DFT results

When SiF₄ on the bare palladium (111) surface (undissociated, 0.95 molecules/nm²) is calculated with r²SCAN+rVV10, the substrate deformation energy E_def,sub is 0.00 eV, the deformation energy of the adsorbate is 0.00 eV, the interaction energy (E_int) of the distorted fragments, adsorbate and surface is -0.38 eV, the nonlocal dispersion contribution to the adsorption energy is -0.24 eV, the ΔE_ZPE on adsorption is 0.01 eV and the maximum harmonic frequency of the adsorbate is 1019 cm-1.